{"formula": "gaseous nacnac⁺", "case": "singlet, rearranged, cation of: the neutral radical of the N,N'-dimethyl-2,4-pentanediiminato ligand", "xc": "ωB97X-D3(BJ)", "charge on each nitrogen atom by Hirshfeld partitioning [e]": 0.03}